Computed values

formula; space group; method; result
Cd1 Fr1 Nd1 Se3; Cmcm; r²SCAN+rVV10 shifted to the HSE06 gap; "long-wavelength index of refraction 2.33; ε_∞ 5.43; optical constant n at 589 nm 2.49; long-wavelength refractive-index anisotropy 0.110; 589 nm birefringence 0.143; Abbe number V_d 10"
Ag2 In1 Mg1; Fm-3m; r2SCAN; "minimum Ag–In interatomic distance 2.90 angstrom; minimum Mg–Ag interatomic distance 2.90 angstrom"
NbAlB4; Immm; r2SCAN; "average Bader volume of Nb 11.9 Å^3; average Bader volume of Al 4.5 Å^3; average Bader volume of B 9.3 Å^3"
Al2 O7 Pb1 Sb2; R32; r2SCAN; VB1–VB2 splitting 0.97 eV